{"formula": "O1-NiO2", "sg": "P-3m1", "xc": "r²SCAN+U+rVV10", "m_h* along the lightest direction [m0]": 2.66, "highest hole effective mass in any crystal direction [m0]": 2.72, "energy separation between the VBM and the opposite-spin valence band edge [eV]": 0.00, "vertical energy spacing from the valence band edge to the next band below [eV]": 0.75}
{"formula": "bismuthinite (Bi2S3)", "xc": "r²SCAN+D4", "m_h* along the lightest direction [m0]": 1.05, "highest hole effective mass in any crystal direction [m0]": 1.97, "valence-band DOS effective mass [m0]": 2.85, "vertical energy spacing from the valence band edge to the next band below [eV]": 0.08, "closest approach in energy of the top valence band to the next lower band around the VBM [eV]": 0.00, "energy separation between the VBM and the opposite-spin valence band edge [eV]": 0.00}
{"formula": "Cd1 Cl2 Pt1 Te2", "sg": "P-3m1, #164", "xc": "r²SCAN+rVV10", "m_h* along the lightest direction [m0]": 0.79, "valence-band DOS effective mass [m0]": 3.16, "vertical energy spacing from the valence band edge to the next band below [eV]": 0.00, "closest approach in energy of the top valence band to the next lower band around the VBM [eV]": 0.00, "energy separation between the VBM and the opposite-spin valence band edge [eV]": 0.00}
{"formula": "Tl2PtI6", "sg": "P21/c", "xc": "r²SCAN+rVV10", "m_h* along the lightest direction [m0]": 1.21, "highest hole effective mass in any crystal direction [m0]": 1.65, "valence-band DOS effective mass [m0]": 3.37, "vertical energy spacing from the valence band edge to the next band below [eV]": 0.29, "closest approach in energy of the top valence band to the next lower band around the VBM [eV]": 0.04, "energy separation between the VBM and the opposite-spin valence band edge [eV]": 0.00}